Computed values

| Formula | Symmetry | Case | Functional | Remark | Result |
|---|---|---|---|---|---|
| trigonal RhCo2 | P-3m1 | (11-20) face, 6.5-Å-thick slab | DFT-PBE | - | net spin moment 1.42 Bohr magnetons per atom |
| tetragonal CaC2 | I4/mmm | (001) face, 6.3-Å-thick slab | DFT-r2SCAN | - | ionisation energy 6.15 eV |
| monoclinic LaYO3 | P2_1/m | neutral O-site vacancy (next to 3 La and 1 Y), 30-atom supercell | DFT (LDA) | - | average displacement of first-nearest-neighbor atoms away from the defect site 0.047 Å; maximum host-atom displacement 0.108 Å |
| InSbSe3 | C2/m | sheet, 1 layer | DFT-r2SCAN | - | work function Φ 5.53 eV |
| W2SSe2Te | P3m1 | Br substituting for Se (site 3 of 4), 8.33% Br | rev-vdW-DF2 | - | lattice parameter along the a axis 3.325 Å; c-axis lattice parameter 26.41 Å; mean distance between the dopant and its 3 nearest neighbours 2.682 Å; atomic volume change ΔΩ/Ω0 0.225 % |
| cubic BaSrZrTiO6 | F-43m | - | DFT (LDA) | - | directional harmonic mean hole mass ⟨1/mh*⟩⁻¹ 1.160 m_e |
| tetragonal SrCaTe2 | P4/mmm | (110) face, 12.9-Å-thick slab | DFT (LDA) | doubtful: it includes the strain energy of another functional's geometry | surface energy 0.39 J m⁻² |
| monoclinic GeSiN2O | Cc | (010) face, 8.5-Å-thick slab | DFT-PBEsol | - | surface energy 1.91 J m⁻² |
| 1T-HfSe2 | P-3m1 | two-dimensional crystal, 2L | DFT-PBE | - | ionisation energy 5.44 eV |
| orthorhombic In2GaP2As | Imm2 | (010) face, 8.2-Å-thick slab | PBE0@PBE | - | ionisation energy 5.75 eV |
| trigonal In4TeSe2S | P3m1 | neutral Te-on-Se antisite (site 1 of 2), 32-atom supercell | HSE06@PBE | - | computed width of the largest electronic gap close to EF 0.886 eV; computed energy gap between occupied and unoccupied states 0.886 eV |
| TiWN | P3m1 | (11-20) surface, 7.5 Å film | PET-MAD-S 1.6 (machine-learned potential) | - | surface energy 3.04 J m⁻² |